O_As near the Al2O3/As-terminated In0.5Ga0.5As(001) interface, 4.4 Å beneath the top (001) surface of In0.5Ga0.5As, As-terminated, in contact with Al2O3, interface 1 by r²SCAN (remark: one site in one model; shallow levels aren't counted) => stable charge across the gap of In0.5Ga0.5As 1 e